We ran HSE06 on r²SCAN geometries on an O atom (bonded to 1 In, 1 Ga and 2 Zn; 3.39 Å from the defect) at an O vacancy (charge 0; the missing O was bonded to 2 In and 1 Ga; nearest metals In at 1.5 Å, In at 2.0 Å, Ga at 2.9 Å, Ga at 3.2 Å and In at 3.2 Å) in a-InGaZnO₄ at a low density of 5.53 g/cm³ (remark: such values missed their lab check; a learned potential made the glass) and found that its nuclear quadrupole coupling constant C_Q of ¹⁷O is 2.88 MHz.